DFT results

| Crystal | Case | Theory | Remark | Result |
|---|---|---|---|---|
| regular Ga-O bond near the interface of HfO<sub>2</sub> on GaN(0001) | 0.0 Å into the GaN from interface 1, the Ga face, (0001), of GaN against HfO2, total charge 0, reaction: among the atoms of Ga-O + H2, a step that breaks O-Hf, O-Hf, Hf-O, Hf-O, Hf-H, Hf-O, O-Hf and H-H and forms O-H, O-Hf, Hf-O, O-Hf, Hf-O, Hf-O, Hf-H and Hf-O | r²SCAN+rVV10 | one path at one site in one model; a more direct path may be much lower; may include a change elsewhere in the stack; the top is that of the reactants' approach, before the bond breaks; not checked against measurements | energy at the top of the minimum-energy path relative to the unreacted neutral site and isolated H<sub>2</sub> 0.92 eV |
| an O vacancy near the interface of orthorhombic HfO2(100) on amorphous SiO2 | 5.8 Å into the orthorhombic HfO2 from interface 1, total charge 0, reaction: among the atoms of the O vacancy + H2, a step that breaks Hf-H and forms Hf-H and Hf-H | RPBE | one path at one site in one model; a more direct path may be much lower; a doubtful saddle; no saddle lies above both ends; not checked against measurements | energy at the top of the minimum-energy path relative to the unreacted neutral site and isolated H<sub>2</sub> -0.01 eV |
| an O vacancy near the interface of amorphous Y2O3 on amorphous SiO2 | 1.3 Å into the amorphous Y2O3 from interface 1, total charge 0, reaction: among the atoms of the O vacancy + H2, a step that breaks Y-O, Y-H, Y-O and Y-H and forms Y-H, Y-O, Y-H and Y-H | HISS | one path at one site in one model; a more direct path may be much lower; an end point may not be fully relaxed; more than one step, with one saddle converged; not checked against measurements | energy at the top of the minimum-energy path relative to the unreacted neutral site and isolated H<sub>2</sub> -0.62 eV |
| an O vacancy near the interface of HfO2/SiO2 on Si(110) | 0.4 Å into the amorphous SiO2 from interface 3, the second interface of SiO2 with HfO2, total charge 0, reaction: Si-Si + H2 → Si-H + H-Si | RPBE | one path at one site in one model; not checked against measurements | energy at the top of the minimum-energy path relative to the unreacted neutral site and isolated H<sub>2</sub> 2.80 eV; energy of the final state with respect to the neutral site plus free H<sub>2</sub> 0.49 eV |
| V_S near the a-HfO<sub>2</sub>/1L-MoS<sub>2</sub> interface | 1.5 Å into the monolayer MoS2 from interface 2, total charge 0, reaction: the S vacancy + H2 → 2 H on its cations | HISS | one path at one site in one model; a lower spin state wasn't relaxed; not checked against measurements | energy at the top of the minimum-energy path relative to the unreacted neutral site and isolated H<sub>2</sub> 0.57 eV |